First-principles data

Q: What does vdW-DF-C09 give for Ag2CaSe2 (P-3m1)?
A: The calculated band gap is 0.7 eV.

Task: estimate the DFT-PBEsol result for LaYO4 (P1) (+4.5% biaxial strain in the (010) plane, other dimensions held).
Answer: calculated band gap 2.4 eV

Task: estimate the DFT-r2SCAN result for ZnTlNaS2 (C2/m) (with the lattice vectors of NaTlCdS2).
Answer: calculated band gap 1.7 eV

Q: What does vdW-DF2 give for SnPbSSe (R3m)?
A: The calculated band gap is 0.7 eV.

Task: estimate the DFT-PBEsol result for Ga2AlLa3Ba3Si3 (C2) (with the lattice vectors of Ca3La3AlGa2Si3).
Answer: calculated band gap 0.0 eV

Q: What does HISS+SOC give for Pb4S2SeTe (P4mm) (+4.5% [100] uniaxial strain)?
A: The calculated band gap is 0.0 eV.

Task: estimate the rVV10 result for PtSnS2Se2 (C2/m) (-1.6% [001] uniaxial strain).
Answer: calculated band gap 0.2 eV

Q: What does SG4 give for SnCdK2S4 (C2)?
A: The calculated band gap is 2.0 eV.
Measurements on SnCdK2S4 (monoclinic) find a band gap of 2.2 eV.